Calculated properties

## Si(110)-H surface (one H on each top Si atom) at an adsorbed HCl coverage of 2.4 per nm², removal of one surface atom as SiCl2(g), 1.25 nm² supercell
RPBE//r2SCAN+rVV10 results
remark: not checked against measurements; a rebuilt layer, which a real surface needn't reach; an upper bound
removal energy (at the easiest site found, with any ligands taken from the surface): 1.16 eV

## Al₃Sc (Pm3̄m), vacancy-mediated Mn diffusion, substituting for Al, as a complex with a vacant Al site
optB86b-vdW on r2SCAN geometries results
remark: the same calculation in r2SCAN missed its lab check
activation energy of diffusion at a fixed vacancy concentration: 1.33 eV

## N on O's site in amorphous In-Zn oxide (In:Zn = 1:5), mean over sites
HSE06 (relaxed in HSE06) results
remark: a learned potential made the glass; not checked against measurements, and a related check on crystals missed
transition level below conduction band (+1/0): 0.44 eV
transition level below conduction band (0/-1): 0.71 eV
transition level above valence band (+1/-1): 1.47 eV
transition level above valence band (+1/0): 1.65 eV
transition level above valence band (0/-1): 1.37 eV

## indium zinc oxide (amorphous, 1 In per 1 Zn), In atom (neighbours O at 2.15, 2.19, 2.20, 2.21, 2.21 and 2.29 Å; nearest metal Zn at 2.98 Å; 5.6 Å from the defect) at an O vacancy (charge +1; the missing O was bonded to 2 In and 1 Zn; nearest metals In at 2.0 Å, Zn at 2.1 Å, In at 2.3 Å, In at 3.1 Å and Zn at 3.8 Å)
DFT-r2SCAN results
remark: a learned potential made the glass; it may ionize in a larger cell; this form is never the stable one in HSE06
net s spin on the atom (in its PAW sphere): 0.002 electrons
net p spin on the atom (in its PAW sphere): 0.001 electrons
net d spin on the atom (in its PAW sphere): 0.001 electrons